compound, space group, functional, net magnetic moment μ [μB/atom]
Fe12Co3Ni, Pm-3m, r2SCAN meta-GGA, 2.41